Computed values

water attack on cluster-modeled AlN (AlCl2(H2O)-NH2) with Al-N bond rupture in aqueous solution (hydrolysis pathway, in pure water, 3 extra water molecules treated explicitly) was studied in ωB97M-V/SMD//B3LYP-D4 (remark: this method missed its lab check; includes the metal's uptake of water; the metal may hold too few waters), where its Gibbs energy change ΔG for forming the prereaction complex from the separated reactants at 25 °C equals -6.3 kJ mol⁻¹, its activation free energy ΔG‡ for breaking the Al-N bond at 25 °C (referenced to infinitely separated reactants) equals 31.8 kJ mol⁻¹ and its relative Gibbs energy of the post-reaction complex (25 °C, separated reactants as zero) equals -17.5 kJ mol⁻¹.

H3PO4-promoted Si–O hydrolysis in water of Si(CH3)F2-OSiH3 (a cluster model of low-k organosilicate glass) (3 additional explicit water molecules, 1 M etchant, associative mechanism) was studied in ωB97M-V/C-PCM//B3LYP-D4 (remark: this method missed its lab check), where its Gibbs energy change ΔG for forming the prereaction complex from the separated reactants at 25 °C equals 34.9 kJ mol⁻¹, its ΔG of TS1 for Si-O bond formation at 25 °C with respect to the separate reactants equals 57.9 kJ mol⁻¹, its relative free energy ΔG of the adduct IM1 at 25 °C (separated reactants taken as zero) equals 54.7 kJ mol⁻¹, its free energy of intermediate 2 (an adduct) with respect to the isolated reactants at 25 °C equals 62.2 kJ mol⁻¹, its Gibbs energy of the third activated complex (breaking of the Si-O bond and transfer of H) minus that of the separated reactants at 25 °C equals 62.9 kJ mol⁻¹ and its relative Gibbs energy of the post-reaction complex (25 °C, separated reactants as zero) equals 42.4 kJ mol⁻¹.

Within r2SCAN-D4/SMD//B3LYP-D4, wet-chemical Si-Si bond oxidation by aqueous peracetic acid in a SiF3-SiH2SiH3 cluster representing silicon (microsolvated by 3 additional H2O, c(etchant) = 1 mol/L, oxidation in multiple steps) (remark: this method missed its lab check) is found to have a Gibbs energy change ΔG for forming the prereaction complex from the separated reactants at 25 °C of 23.5 kJ mol⁻¹, a free energy of TS1 (Si–O formation with H transfer) relative to the isolated reactants at 25 °C of 23.4 kJ mol⁻¹, a ΔG(separated reactants → intermediate adduct) at 25 °C of 9.8 kJ mol⁻¹, a Gibbs energy of the second transition state relative to the separated reactants, 2 Si-O bonds form, Si-Si breaks and O-O breaks, 25 °C of 1.0 kJ mol⁻¹ and a relative Gibbs energy of the post-reaction complex (25 °C, separated reactants as zero) of -510.8 kJ mol⁻¹.

Within ωB97M-V/SMD//B3LYP-D4, the oxidation of the Si-Si bond of Si(OH)-Si by H2O2 with HCl in water, at a corner of a ten-atom silicon cage capped with H as on a (111) face (cluster model) (3 extra explicit H2O, preassociated etchant at 1 mol/L, multistep oxidation) (remark: this method missed its lab check) is found to have a Gibbs energy change ΔG for forming the prereaction complex from the separated reactants at 25 °C of 20.3 kJ mol⁻¹, a free energy of TS1 (Si–O formation with H transfer) relative to the isolated reactants at 25 °C of 92.9 kJ mol⁻¹, a ΔG(separated reactants → intermediate adduct) at 25 °C of 85.6 kJ mol⁻¹, a second transition-state free energy at 25 °C for silicon–oxygen bond formation with hydrogen transfer and cleavage of the Si–Si and O–O bonds, referenced to infinitely separated reactants of 113.0 kJ mol⁻¹ and a relative Gibbs energy of the post-reaction complex (25 °C, separated reactants as zero) of -489.6 kJ mol⁻¹.

Within ωB97M-V/SMD//B3LYP-D4, the aqueous cleavage of the Si-O bond of Si(C(CH3)3)(OH)2-OSiH3 (a cluster model of a low-k film or a silane's monolayer) by H3PO4 (3 further explicit waters, etchant at 1 mol/L, associative path) (remark: this method missed its lab check) is found to have a Gibbs energy change ΔG for forming the prereaction complex from the separated reactants at 25 °C of 18.0 kJ mol⁻¹, a free energy of TS1 (Si–O formation with H transfer) relative to the isolated reactants at 25 °C of 86.7 kJ mol⁻¹, a relative free energy ΔG of the adduct IM1 at 25 °C (separated reactants taken as zero) of 63.1 kJ mol⁻¹, a free energy of intermediate 2 (an adduct) with respect to the isolated reactants at 25 °C of 100.6 kJ mol⁻¹, an Int3 adduct free energy vs. free reactants (25 °C) of 88.3 kJ mol⁻¹ and a Gibbs free energy change at 25 °C on going from the separated reactants to transition state 4 (breaking of the Si-O bond) of 88.4 kJ mol⁻¹.

the aqueous cleavage of the Al-P bond of Al(OH)2(H2O)-PH2 (a cluster model of AlP) by acid hydrolysis with H3O⁺ (3 further explicit waters, etchant at 1 mol/L, hydrolysis) was studied in r2SCAN-D4/SMD//B3LYP-D4 (remark: this method missed its lab check; includes the metal's uptake of water; the metal may hold too few waters), where its Gibbs energy change ΔG for forming the prereaction complex from the separated reactants at 25 °C equals -18.0 kJ mol⁻¹, its ΔG(TS1) relative to reactants at infinite separation, 2 H transfers, 25 °C equals 10.3 kJ mol⁻¹, its ΔG(intermediate) vs. separated reactants (bond intact, no new ligand on the metal except H2O, 25 °C) equals -66.0 kJ mol⁻¹ and its relative Gibbs energy of the post-reaction complex (25 °C, separated reactants as zero) equals -90.1 kJ mol⁻¹.

Within LC-ωPBE-D3(BJ)/SMD//B3LYP-D4, Ge–Si bond cleavage in Ge(SiH3)3-SiH3 (a cluster model of SiGe) by aqueous F⁻ in the presence of NH4⁺ (1 M pre-complexed etchant, +3 explicit H2O, direct reaction, no adduct formed) (remark: this method missed its lab check) is found to have a Gibbs energy change ΔG for forming the prereaction complex from the separated reactants at 25 °C of 27.7 kJ mol⁻¹, a Gibbs energy of the first transition state relative to the separated reactants (Ge-F forms, Ge-O forms and Ge-Si breaks, 25 °C) of 210.7 kJ/mol, a Gibbs free energy change from the separated reactants to the bond-cleaved intermediate bearing a new group on the central atom at 25 °C of 203.0 kJ mol⁻¹, a TS2 free energy referenced to the free reactants (H-transfer step, T = 25 °C) of 207.5 kJ mol⁻¹ and a relative Gibbs energy of the post-reaction complex (25 °C, separated reactants as zero) of 82.0 kJ mol⁻¹.

OH⁻-induced rupture of the Si–C bond of SiF3-CH2CH2SiH3 (a molecular model of SiC or SiCO) in aqueous media (3 additional explicit water molecules, 1 M etchant, associative mechanism) was studied in ωB97M-V/SMD//B3LYP-D4 (remark: this method missed its lab check), where its Gibbs energy change ΔG for forming the prereaction complex from the separated reactants at 25 °C equals 32.3 kJ mol⁻¹, its ΔG(separated reactants → intermediate adduct) at 25 °C equals -52.1 kJ mol⁻¹, its ΔG(TS2) relative to separated reactants at 25 °C, Si–O forms, Si–C breaks and H transfers equals 90.2 kJ mol⁻¹ and its relative Gibbs energy of the post-reaction complex (25 °C, separated reactants as zero) equals -156.2 kJ mol⁻¹.

Within ωB97M-V/SMD//B3LYP-D4, Si–H bond cleavage in SiH(SiH3)2-H (Si cluster model) by H2O in aqueous solution (associative pathway in pure water, 6 extra explicit H2O) (remark: this method missed its lab check) is found to have a Gibbs energy change ΔG for forming the prereaction complex from the separated reactants at 25 °C of 25.6 kJ mol⁻¹, a ΔG(separated reactants → intermediate adduct) at 25 °C of 107.6 kJ mol⁻¹, a relative Gibbs free energy of transition state 2 at 25 °C (Si–H bond cleavage plus 2 H transfers, separated reactants = 0) of 115.8 kJ mol⁻¹ and a relative Gibbs energy of the post-reaction complex (25 °C, separated reactants as zero) of -23.0 kJ mol⁻¹.

Si-N bond breaking in silicon nitride (modeled by the cluster Si(NHSiH3)2(NH2)-NH2) by an aqueous etchant of HF plus H3PO4 (reactants plus 3 explicit H2O, preformed etchant complex conc. 1 M, associative mechanism) was studied in LC-ωPBE-D3(BJ)/SMD//B3LYP-D4 (remark: this method missed its lab check), where its Gibbs energy change ΔG for forming the prereaction complex from the separated reactants at 25 °C equals -13.8 kJ mol⁻¹, its ΔG of TS1 for Si-F bond formation at 25 °C with respect to the separate reactants equals 1.8 kJ mol⁻¹, its ΔG(separated reactants → intermediate adduct) at 25 °C equals -80.7 kJ mol⁻¹, its Gibbs energy of the Si–N cleavage transition state (TS2) at 25 °C measured from the reactants at infinite separation equals -35.8 kJ mol⁻¹ and its relative Gibbs energy of the post-reaction complex (25 °C, separated reactants as zero) equals -86.8 kJ mol⁻¹.

the aqueous cleavage of the Al-N bond of Al(OH)2(H2O)-NH2 (a cluster model of AlN) by HF (3 further explicit waters, etchant at 1 mol/L, a path on which the metal first binds the new group) was studied in ωB97M-V/C-PCM//B3LYP-D4 (remark: this method missed its lab check; includes the metal's uptake of water; the metal may hold too few waters), where its Gibbs energy change ΔG for forming the prereaction complex from the separated reactants at 25 °C equals -3.2 kJ mol⁻¹, its free energy of TS1 (Al–F formation with H transfer) relative to the isolated reactants at 25 °C equals 16.9 kJ mol⁻¹, its relative free energy of the pre-cleavage intermediate carrying a new non-aqua ligand on the metal (25 °C, sum of isolated reactants set to zero) equals -42.9 kJ mol⁻¹, its Gibbs energy of the Al–N cleavage transition state (TS2) at 25 °C measured from the reactants at infinite separation equals -11.1 kJ mol⁻¹ and its relative Gibbs energy of the post-reaction complex (25 °C, separated reactants as zero) equals -59.4 kJ mol⁻¹.

B-O bond cleavage in B(OH)2-OSi(OH)3 (a borosilicate glass cluster model) by F⁻ in aqueous solution (4 additional explicit water molecules, 1 M etchant, associative mechanism) was studied in r2SCAN-D4/SMD//B3LYP-D4 (remark: this method missed its lab check), where its Gibbs energy change ΔG for forming the prereaction complex from the separated reactants at 25 °C equals -4.3 kJ mol⁻¹, its ΔG of TS1 for B-F bond formation at 25 °C with respect to the separate reactants equals 11.6 kJ mol⁻¹, its ΔG(separated reactants → intermediate adduct) at 25 °C equals -16.0 kJ mol⁻¹, its Gibbs energy of the B–O cleavage transition state (TS2) at 25 °C measured from the reactants at infinite separation equals 42.6 kJ mol⁻¹ and its relative Gibbs energy of the post-reaction complex (25 °C, separated reactants as zero) equals -5.8 kJ mol⁻¹.

Within r2SCAN-D4/SMD//B3LYP-D4, H3PO4-mediated Ge–O bond scission in the GeO2 model cluster Ge(OH)3-OGe(OH)3 in water (1 extra explicit H2O, 1 M etchant, associative mechanism) (remark: this method missed its lab check) is found to have a Gibbs energy change ΔG for forming the prereaction complex from the separated reactants at 25 °C of -16.8 kJ mol⁻¹, a free energy of TS1 (Ge–O formation with H transfer) relative to the isolated reactants at 25 °C of 4.7 kJ mol⁻¹, a relative free energy ΔG of the adduct IM1 at 25 °C (separated reactants taken as zero) of 3.0 kJ mol⁻¹, a free energy of intermediate 2 (an adduct) with respect to the isolated reactants at 25 °C of 2.3 kJ mol⁻¹, a G_rel of the 3rd TS (2 H transfers, T = 25 °C, separated reactants as reference) of 19.8 kJ mol⁻¹ and an Int3 adduct free energy vs. free reactants (25 °C) of 16.1 kJ mol⁻¹.

Within ωB97M-V/SMD//B3LYP-D4, the HF-mediated aqueous cleavage, with H3O⁺, of the Si-Si bond of SiH2-Si on a cage edge, in a ten-atom silicon cluster model capped with H mimicking a (100) face (1 M pre-complexed etchant, +3 explicit H2O, direct reaction, no adduct formed) (remark: this method missed its lab check) is found to have a Gibbs energy change ΔG for forming the prereaction complex from the separated reactants at 25 °C of 29.6 kJ mol⁻¹, a Gibbs free energy of the transition state (Si–F formation, Si–Si cleavage and 4 H transfers) relative to the separated reactants at 25 °C of 129.0 kJ mol⁻¹ and a relative Gibbs energy of the post-reaction complex (25 °C, separated reactants as zero) of -34.1 kJ mol⁻¹.

Within LC-ωPBE-D3(BJ)/SMD//B3LYP-D4, HCl-mediated Sn–O bond scission in the SnO2 model cluster Sn(OH)2F-OSn(OH)3 in water (1 M pre-complexed etchant, +3 explicit H2O, new metal-ligand bond forms first) (remark: this method missed its lab check; includes the metal's uptake of water; the metal may hold too few waters; forms with a further bridge, which can be much lower, were left out) is found to have a Gibbs energy change ΔG for forming the prereaction complex from the separated reactants at 25 °C of -98.2 kJ mol⁻¹, a ΔG of TS1 for Sn-Cl bond formation at 25 °C with respect to the separate reactants of -79.8 kJ mol⁻¹, a relative free energy of the pre-cleavage intermediate carrying a new non-aqua ligand on the metal (25 °C, sum of isolated reactants set to zero) of -146.0 kJ mol⁻¹, a Gibbs energy of the Sn–O cleavage transition state (TS2) at 25 °C measured from the reactants at infinite separation of -95.7 kJ mol⁻¹ and a relative Gibbs energy of the post-reaction complex (25 °C, separated reactants as zero) of -116.8 kJ mol⁻¹.

Within PBE0-D3(BJ)/SMD//B3LYP-D4, F⁻ attack cleaving the Si-O bond of SiH(CH3)2-OSiH3, a cluster model of a silylated oxide or low-k film, in water (3 additional explicit water molecules, 1 M etchant, associative mechanism) (remark: this method missed its lab check) is found to have a Gibbs energy change ΔG for forming the prereaction complex from the separated reactants at 25 °C of 39.4 kJ mol⁻¹, a ΔG of TS1 for Si-F bond formation at 25 °C with respect to the separate reactants of 64.4 kJ mol⁻¹, a ΔG(separated reactants → intermediate adduct) at 25 °C of 62.3 kJ mol⁻¹, a Gibbs energy of the Si–O cleavage transition state (TS2) at 25 °C measured from the reactants at infinite separation of 71.8 kJ mol⁻¹ and a relative Gibbs energy of the post-reaction complex (25 °C, separated reactants as zero) of 57.8 kJ mol⁻¹.

Within ωB97M-V/C-PCM//B3LYP-D4, Si-N bond breaking by H2O (NH3-assisted, aqueous, Si3N4 cluster model Si(NH2)2(OH)-N(SiH3)2) (3 additional explicit water molecules, 1 M etchant, associative mechanism) (remark: this method missed its lab check) is found to have a Gibbs energy change ΔG for forming the prereaction complex from the separated reactants at 25 °C of 32.7 kJ mol⁻¹, a relative Gibbs free energy of TS1 (Si-O bond forming and 2 H transfers, 25 °C, separated reactants set to zero) of 69.8 kJ mol⁻¹, a ΔG(separated reactants → intermediate adduct) at 25 °C of 19.4 kJ mol⁻¹, a Gibbs energy of the Si–N cleavage transition state (TS2) at 25 °C measured from the reactants at infinite separation of 78.1 kJ mol⁻¹ and a relative Gibbs energy of the post-reaction complex (25 °C, separated reactants as zero) of -1.2 kJ mol⁻¹.

Within ωB97M-V/C-PCM//B3LYP-D4, the H2F3⁻-induced splitting of the Si–N bond of the water-solvated silicon nitride cluster Si(NH2)(OH)2-NH2 (3 additional explicit water molecules, 1 M etchant, associative mechanism) (remark: this method missed its lab check) is found to have a Gibbs energy change ΔG for forming the prereaction complex from the separated reactants at 25 °C of -2.1 kJ mol⁻¹, a free energy of TS1 (Si–F formation with H transfer) relative to the isolated reactants at 25 °C of 26.0 kJ mol⁻¹, a relative free energy ΔG of the adduct IM1 at 25 °C (separated reactants taken as zero) of -32.2 kJ mol⁻¹, a free energy of intermediate 2 (an adduct) with respect to the isolated reactants at 25 °C of -31.6 kJ mol⁻¹, a Gibbs free energy of TS2 (Si–N bond cleavage with H transfer) relative to the separated reactants at 25 °C of -21.4 kJ mol⁻¹ and a relative Gibbs energy of the post-reaction complex (25 °C, separated reactants as zero) of -59.1 kJ mol⁻¹.

the aqueous cleavage of the Si-O bond of Si(OH)F2-OSiH3 (a cluster model of SiO2) by H3PO4 (2 further explicit waters, etchant at 1 mol/L, associative path) was studied in r2SCAN-D4/SMD//B3LYP-D4 (remark: this method missed its lab check), where its Gibbs energy change ΔG for forming the prereaction complex from the separated reactants at 25 °C equals 2.4 kJ mol⁻¹, its ΔG of TS1 for Si-O bond formation at 25 °C with respect to the separate reactants equals 21.5 kJ mol⁻¹, its relative free energy ΔG of the adduct IM1 at 25 °C (separated reactants taken as zero) equals 9.1 kJ mol⁻¹, its free energy of intermediate 2 (an adduct) with respect to the isolated reactants at 25 °C equals 41.9 kJ mol⁻¹ and its relative Gibbs energy of the post-reaction complex (25 °C, separated reactants as zero) equals 25.5 kJ mol⁻¹.

Within r2SCAN-D4/SMD//B3LYP-D4, Si-N bond breaking in silicon nitride (modeled by the cluster Si(NH2)F2-N(SiH3)2) by an aqueous F⁻/NH4⁺ etchant (reactants plus 3 explicit H2O, preformed etchant complex conc. 1 M, associative mechanism) (remark: this method missed its lab check) is found to have a Gibbs energy change ΔG for forming the prereaction complex from the separated reactants at 25 °C of 23.2 kJ mol⁻¹, a relative free energy ΔG of the adduct IM1 at 25 °C (separated reactants taken as zero) of -14.0 kJ mol⁻¹, a TS2 free energy referenced to the free reactants (H-transfer step, T = 25 °C) of -4.8 kJ mol⁻¹, a free energy of intermediate 2 (an adduct) with respect to the isolated reactants at 25 °C of -8.2 kJ mol⁻¹, a ΔG(25 °C) for separated reactants → TS3 (H transfer accompanying Si–O formation) of 7.1 kJ mol⁻¹ and an Int3 adduct free energy vs. free reactants (25 °C) of -48.9 kJ mol⁻¹.

Within ωB97M-V/C-PCM//B3LYP-D4, the aqueous cleavage of the Ge-Ge bond of GeH(OH)2-GeH3 (a cluster model of germanium) by HF2⁻ with NH4⁺ (3 further explicit waters, etchant at 1 mol/L, its parts already together, associative path) (remark: this method missed its lab check) is found to have a Gibbs energy change ΔG for forming the prereaction complex from the separated reactants at 25 °C of 15.2 kJ mol⁻¹, a ΔG of TS1 for Ge-F bond formation at 25 °C with respect to the separate reactants of 42.8 kJ mol⁻¹, a relative free energy ΔG of the adduct IM1 at 25 °C (separated reactants taken as zero) of 37.2 kJ mol⁻¹, a Gibbs free energy of TS2 (Ge–Ge bond cleavage) relative to the separated reactants at 25 °C of 127.2 kJ mol⁻¹, a free energy of intermediate 2, with the bond cleaved and a new group on the centre, relative to the isolated reactants at 25 °C of 129.9 kJ mol⁻¹ and a G_rel of the 3rd TS (H transfer, T = 25 °C, zero at separated reactants) of 122.8 kJ mol⁻¹.

Si–H bond cleavage in Si(SiH3)3-H (Si cluster model) by H2O in aqueous solution (in neat water with 2 additional explicit waters, direct route without adduct formation) was studied in ωB97M-V/SMD//B3LYP-D4 (remark: this method missed its lab check), where its Gibbs energy change ΔG for forming the prereaction complex from the separated reactants at 25 °C equals 25.1 kJ mol⁻¹, its free energy barrier measured from the isolated reactants at 25 °C for forming Si–O and breaking Si–H with 3 H transfers equals 157.8 kJ mol⁻¹ and its relative Gibbs energy of the post-reaction complex (25 °C, separated reactants as zero) equals -19.2 kJ mol⁻¹.

Within ωB97M-V/SMD//B3LYP-D4, the aqueous cleavage of the Si-Sb bond of Si(OH)3-SbH2 (a cluster model of antimony-doped silicon) by water (3 further explicit waters, in pure water, associative path) (remark: this method missed its lab check) is found to have a Gibbs energy change ΔG for forming the prereaction complex from the separated reactants at 25 °C of 11.8 kJ mol⁻¹, a ΔG of TS1 for Si-O bond formation at 25 °C with respect to the separate reactants of 55.4 kJ mol⁻¹, a relative free energy ΔG of the adduct IM1 at 25 °C (separated reactants taken as zero) of 55.4 kJ mol⁻¹, a Gibbs free energy of TS2 (Si–Sb bond cleavage with H transfer) relative to the separated reactants at 25 °C of 60.5 kJ mol⁻¹, a free energy of intermediate 2, with the bond cleaved and a new group on the centre, relative to the isolated reactants at 25 °C of 31.1 kJ mol⁻¹ and a G_rel of the 3rd TS (H transfer, T = 25 °C, zero at separated reactants) of 31.3 kJ mol⁻¹.

the reaction of the silicon oxynitride model cluster Si(NH2)(OH)2-OSiH3 with H3PO4 and H3O⁺ in water to break the Si–O bond (reactants plus 3 explicit H2O, preformed etchant complex conc. 1 M, associative mechanism) was studied in LC-ωPBE-D3(BJ)/SMD//B3LYP-D4 (remark: this method missed its lab check), where its Gibbs energy change ΔG for forming the prereaction complex from the separated reactants at 25 °C equals -11.0 kJ mol⁻¹, its ΔG of TS1 for Si-O bond formation at 25 °C with respect to the separate reactants equals 18.3 kJ mol⁻¹, its relative free energy ΔG of the adduct IM1 at 25 °C (separated reactants taken as zero) equals -5.0 kJ mol⁻¹, its ΔG of TS2 vs. separated reactants (Si–O formation, 25 °C) equals 33.3 kJ mol⁻¹, its free energy of intermediate 2 (an adduct) with respect to the isolated reactants at 25 °C equals -7.7 kJ mol⁻¹ and its G_rel of the 3rd TS (H transfer, T = 25 °C, zero at separated reactants) equals -7.8 kJ mol⁻¹.